{"formula": "GaYSr2S5 (010) surface", "sg": "#36", "case": "outermost layer S, subsurface S, from the bulk band edges", "xc": "r2SCAN", "CBM depth below vacuum [eV]": 4.56}
{"formula": "cotunnite (PbCl2)", "case": "(100) surface plane, outermost layer Cl, subsurface Pb and Cl, from the bulk band edges", "xc": "r2SCAN+rVV10", "CBM depth below vacuum [eV]": 3.33}
{"formula": "ZnSr2O3 (001) surface", "sg": "#62", "case": "outermost layer Sr, subsurface O, from the bulk band edges", "xc": "HSE06", "CBM depth below vacuum [eV]": 0.13}
{"formula": "GaBa2SbS5 (010) surface", "sg": "#62", "case": "outermost layer Ba, subsurface S, from the bulk band edges", "xc": "r2SCAN+rVV10", "CBM depth below vacuum [eV]": 1.35}
{"formula": "ZrBa6S8 (210) surface", "sg": "#225", "case": "outermost layer S, subsurface Ba2ZrS2, from the bulk band edges", "xc": "HSE06", "CBM depth below vacuum [eV]": 2.33}
{"formula": "Al3LaO6 (110) surface", "sg": "#15", "case": "outermost layer 2 O, subsurface Al, from the bulk band edges", "xc": "HSE06", "CBM depth below vacuum [eV]": 2.59}
{"formula": "NiSi3P4 (102) surface", "sg": "#121", "case": "outermost layer NiSi3P4, subsurface NiSi3P4, from the bulk band edges", "xc": "HSE06", "CBM depth below vacuum [eV]": 4.62}
{"formula": "Lu2Ba3O6 (103) surface", "sg": "#139", "case": "outermost layer Ba, subsurface 2 O, from the bulk band edges", "xc": "r2SCAN", "CBM depth below vacuum [eV]": 0.44}
{"formula": "In2MgF4 (010) surface", "sg": "#15", "case": "outermost layer 2 F, subsurface 2 In, from the bulk band edges", "xc": "HSE06", "CBM depth below vacuum [eV]": 2.36}
{"formula": "α-CaZn2P2O8 (001) surface", "case": "outermost layer O, subsurface Zn, from the bulk band edges", "xc": "r2SCAN", "CBM depth below vacuum [eV]": 3.57}
{"formula": "NiAgF5 (010) surface", "sg": "#15", "case": "outermost layer a half layer of F, subsurface 3 F, from the bulk band edges", "xc": "r2SCAN+U", "CBM depth below vacuum [eV]": 8.37}
{"formula": "Ga2MgSiN4 (110) surface", "sg": "#121", "case": "outermost layer MgSiN2, subsurface N, from the bulk band edges", "xc": "r2SCAN", "CBM depth below vacuum [eV]": 2.31}
{"formula": "calcite-type ScBO3", "sg": "R-3c", "case": "(10-14) surface, ending in O over ScBO, from the bulk band edges", "xc": "r2SCAN", "CBM depth below vacuum [eV]": 2.77}
{"formula": "V3Mg2O8 (110) surface", "sg": "#12", "case": "outermost layer O, subsurface O and MgV, from the bulk band edges", "xc": "HSE06", "CBM depth below vacuum [eV]": 4.66}
{"formula": "ordered Cd0.5Zn0.5GeAs2 (110) surface", "sg": "#82", "case": "outermost layer As, subsurface ZnGe, from the bulk band edges", "xc": "HSE06", "CBM depth below vacuum [eV]": 4.55}
{"formula": "hexagonal Al2BaO4 (0001) surface", "sg": "#173", "case": "outermost layer 4 Al, subsurface 3 O, from the bulk band edges", "xc": "r2SCAN", "CBM depth below vacuum [eV]": 1.87}
{"formula": "half-Heusler HfPdSn", "sg": "F-43m", "case": "(100) surface, ending in HfSn over Pd, from the bulk band edges", "xc": "HSE06", "CBM depth below vacuum [eV]": 3.82}
{"formula": "FeCu2SiSe4 (110) surface", "sg": "#121", "case": "outermost layer FeSiSe2, subsurface Se, from the bulk band edges", "xc": "r2SCAN", "CBM depth below vacuum [eV]": 4.57}
{"formula": "Ti(CO3)2", "sg": "P21/c", "case": "(010) surface, ending in O over Ti, from the bulk band edges", "xc": "HSE06", "CBM depth below vacuum [eV]": 7.02}
{"formula": "4H-Ba0.5Sr0.5MnO3 (10-12) surface", "case": "outermost layer a half layer of O, subsurface Mn, from the bulk band edges", "xc": "r2SCAN+U", "CBM depth below vacuum [eV]": 3.90}
{"formula": "loellingite FeAs2 (010) surface", "case": "outermost layer As, subsurface Fe, from the bulk band edges", "xc": "r2SCAN", "CBM depth below vacuum [eV]": 5.04}
{"formula": "MnCs4As2S8 (001) surface", "sg": "#2", "case": "outermost layer Cs, subsurface 2 S, from the bulk band edges", "xc": "r2SCAN+rVV10", "CBM depth below vacuum [eV]": 1.57}
{"formula": "CsCdAuS2", "sg": "Cmme", "case": "(010) surface, ending in half a plane of Cs over S, from the bulk band edges", "xc": "HSE06", "CBM depth below vacuum [eV]": 0.06}
{"formula": "Ca3Si2P4 (100) surface", "sg": "#14", "case": "outermost layer Ca (out of CaSi), subsurface a half layer of P, Si, 2 Ca, Si (out of CaSi) and P, from the bulk band edges", "xc": "r2SCAN", "CBM depth below vacuum [eV]": 0.67}
{"formula": "Ta3YN6 (10-3) surface", "sg": "#11", "case": "outermost layer N, subsurface N and N, from the bulk band edges", "xc": "HSE06", "CBM depth below vacuum [eV]": 4.66}
{"formula": "PdLaSbO6 (10-12) surface", "sg": "#163", "case": "outermost layer 2 O, subsurface 2 O and PdSb, from the bulk band edges", "xc": "r2SCAN", "CBM depth below vacuum [eV]": 4.71}
{"formula": "Zr2BaF10 (010) surface", "sg": "#15", "case": "outermost layer 2 F, subsurface BaF2, from the bulk band edges", "xc": "HSE06", "CBM depth below vacuum [eV]": 2.02}
{"formula": "Ca2YW2O12As (116) surface", "sg": "#88", "case": "outermost layer O, subsurface O, O and O, from the bulk band edges", "xc": "HSE06", "CBM depth below vacuum [eV]": 3.11}
{"formula": "CsAlN4H8 (100) surface", "sg": "#85", "case": "outermost layer H, subsurface NH, from the bulk band edges", "xc": "HSE06", "CBM depth below vacuum [eV]": 0.02}
{"formula": "MgCu2SiS4 (105) surface", "sg": "#121", "case": "outermost layer Cu, subsurface S and Mg, from the bulk band edges", "xc": "HSE06", "CBM depth below vacuum [eV]": 2.93}
{"formula": "half-Heusler BiNiTm (100) surface", "case": "outermost layer a half layer of Ni, subsurface TmBi, from the bulk band edges", "xc": "HSE06", "remark": "4f levels left out", "CBM depth below vacuum [eV]": 3.34}
{"formula": "Na2Li2B2O5", "sg": "Cmcm", "case": "(100) surface, ending in Na2Li2B2O5 over Na2Li2B2O5, from the bulk band edges", "xc": "HSE06", "CBM depth below vacuum [eV]": 0.43}